Computed values

Formula  Case  Method  Remark  Result
bare monoclinic HfO2(-111)  one impact of a neutral 25 eV Ar atom, incident at 75° from the normal, on a line that passes 1.67 Å from Hf 0.9 Å below the top and 1.94 Å from O 0.4 Å below the top, slab at 0 K, depths below the host's highest atom, negative above it  r²SCAN molecular dynamics  the total energy wasn't well conserved; one trajectory, not a mean  gain in potential energy (at 1.2 fs) -0.02 eV; gain in potential energy (at 7.1 fs) -0.04 eV; gain in potential energy (at 13 fs) -0.04 eV; gain in potential energy (at 18.9 fs) -0.02 eV; gain in potential energy (at 24.8 fs) 0.03 eV; gain in potential energy (at 30.7 fs) 0.07 eV
α-cristobalite SiO2(101) with 4.9 single silanols per nm²  reaction O-H* + LaCp3 → O-La(C5H5)2* + CpH (first ligand exchange), 1.63 nm² cell  rev-vdW-DF2//r²SCAN+rVV10  r2SCAN+rVV10 missed its lab check on barriers  activation barrier (from the adsorbed state) 0.63 eV; transition-state energy (relative to the separated reactants) -0.82 eV; reverse barrier (from the adsorbed products) 0.42 eV